Simulation summary

When a N$_{\mathrm{O}}$-Al$_{\mathrm{Hf}}$ pair in monoclinic hafnia in P2$_{1}$/c, no. 14 (charge +3, spin 1/2, on the O site with 3 Hf at a mean 2.08 Å, about C1 symmetry, nucleus: Al with 4 O at 1.81 to 1.89 Å and 1 N at 1.92 Å, part of the defect, 1.92 Å from the atom with the most spin) is calculated with r²SCAN on HSE06 geometries, the quadrupole coupling eQVzz/h of ²⁷Al is 10.9 MHz and the net spin on the atom (in its Voronoi cell) is 0.010 electrons. When the reaction SiCl2(g) + H* → SiHCl2* (insertion in a surface bond) at a surface C atom on hydrogen-covered 4H-SiC(000$\bar{1}$) (0.98 nm² cell) is calculated with HSE06-D3(BJ)//r²SCAN+rVV10 (remark: not checked against measurements), the activation barrier (from the adsorbed state) is 1.79 eV, the transition-state energy (relative to the separated reactants) is 1.26 eV, the reverse barrier is 3.51 eV and the overall barrier (largest rise from any state to a later one) is 1.79 eV. When (1-ethyl-1,4-cyclohexadiene)(ethylbenzene)ruthenium adsorbed on methyl-terminated amorphous SiO$_{2}$ with residual OH (2.8 Si-CH$_{3}$ and 1.4 OH per nm²), a model of SiOCH (1.45 nm² cell) is calculated with ωB97M-V//r²SCAN+rVV10 (remark: not checked against measurements; one patch of a glass that a learned potential made; the slab may have a lower form), the molecular adsorption energy (negative if bound) is -1.03 eV. We ran RPBE//rev-vdW-DF2 on the reaction RhCp(CO)2* → Rh(cyclo[CCHCHCHCH])(CO)2* + H* on Rh(111) precovered with 5.1 H per nm² (1.57 nm² cell) and found that its activation barrier from the adsorbed reactant is 1.23 eV, its energy of the transition state relative to the gas-phase reactant is -0.09 eV and its energy of the transition state less that on the clean surface, both relative to the gas is 0.16 eV. We ran r²SCAN+rVV10 on the reaction Al* + 3 F* + HNMe2(g) → Al vacancy + AlF2(NMe2)(g) + HF(g) at a top Al atom (originally bonded to 2 O and 2 F) on am-Al$_{2}$O$_{3}$ with 7.2 F per nm² of surface (1.11 nm² cell) (remark: this method missed its lab check on which materials etch; one patch of a glass that a learned potential made; the surface is metastable, as it has a lower form) and found that its overall reaction energy per atom removed is 4.21 eV. When the Co atom at the [1$\bar{2}$10]-axis symmetric tilt grain boundary on the (10$\bar{1}$2) plane of hcp Ru (one solute atom per 0.69 nm²) is calculated with RPBE (remark: the same calculation in r2SCAN missed its lab check), the segregation energy from a substitutional site in bulk Ru (negative if bound) (most stable site) is -0.46 eV. When Hf on Ga's site in InGaZnO4 in P2/m (Ga and Zn ordered in rows, charge +1, atom: O with 1 Ga at 1.90 Å, 2 Zn at 2.04 Å and 1 Hf at 2.18 Å, 2.2 Å from the defect) is calculated with PBEsol ΔSCF on r²SCAN geometries (remark: such values missed their lab check), the core-level O 1s binding-energy shift (relative to the same site in the perfect crystal) is 0.73 eV and the core-level O 1s binding-energy shift (relative to the mean over O's sites in the perfect crystal) is 0.82 eV. We ran HSE06 on Si dangling bond back-bonded to two Si and one O near the interface of the HfO$_{2}$/SiO$_{2}$/Si(001) stack (0.6 Å into the Si from interface 1, the upper (001) face of Si against SiO2, total charge 0, reaction: Si-H + NH3 → Si-NH2 + H2) (remark: one path at one site in one model; not checked against measurements) and found that its forward barrier is 1.43 eV, its reverse barrier is 1.45 eV and its reaction energy (final less initial state) is -0.02 eV. When one H atom captured by the P monovacancy in molybdenum phosphide (MoP) in P$\bar{6}$m2, no. 187 (H next to 3 Mo and 1 P, including the vacancy's formation, H taken from H2 gas, removed P referred to the pure element) is calculated with RPBE on rescaled r²SCAN geometries (remark: not checked against measurements), the solution energy (without zero-point energy) is 2.67 eV and the solution energy (with zero-point energy from r2SCAN) is 2.67 eV. When the elementary step CH$_{2}$C(C)NCHC* + O* → CHC(C)NCHC* + OH* on Ni(111) is calculated with harmonic transition-state theory on optB88-vdW//rev-vdW-DF2 (remark: the same calculation in rev-vdW-DF2 missed its lab check on barriers), the log10 of the forward rate constant in s⁻¹ (200 °C, per site at unit coverages) is 0.0, the log10 of the forward rate constant in s⁻¹ (300 °C, per site at unit coverages) is 2.3, the log10 of the forward rate constant in s⁻¹ (400 °C, per site at unit coverages) is 4.0 and the log10 of the backward rate constant in s⁻¹ (300 °C, per site at unit coverages) is 4.6. We ran B2GP-PLYP-D3(BJ)//ωB97X-D3(BJ) on the gas-phase dissociative electron attachment e⁻ + HfCp2Br2 → HfCp2Br + Br⁻ (remark: not checked against measurements) and found that its thermochemical threshold energy at 0 K is 0.86 eV. We ran rev-vdW-DF2 on a cluster of 2 ruthenium atoms on the (100) face of silicon (2×1 reconstruction), with one NH$_{2}$ and one H coadsorbed on every dimer and all NH$_{2}$ lined up on one side of the row (lowest form found, including any reaction with the surface) (remark: the same calculation in r2SCAN+rVV10 missed its lab check; may include a change of the surface itself; an atom lies within the surface; it reacts with the surface, and a lower structure may well be missing) and found that its binding energy per atom against isolated adatoms (positive if bound) is 0.10 eV.